Computed values

With r2SCAN+rVV10, we obtain for ordered Sr0.5Ca0.5AgBi (P-3m1) an E_form of -0.7 eV/atom.

With r²SCAN, we obtain for ScNiRuAl (F-43m) an E_form of -0.7 eV/atom.

With r2SCAN+rVV10, we obtain for RbCuUSe4 (P21/m) an E_form of -1.1 eV/atom.

Calculations on Ba3Pt7Cu2 (R-3m) with r²SCAN yield an E_form of -0.7 eV/atom.